Computed values

wurtzite gallium antimonide was studied in PBE+D4, where its lowest optical phonon at the zone centre (negative if imaginary) equals 35.54 cm⁻¹.